* AsGa, S replacing As (S$_\text{As}$), q = +1: PBEsol distance from S to Ga (the 4 nearest Ga) 2.49 Å, stretching force constant between S and Ga (the 4 nearest Ga) 2.3 eV/Å²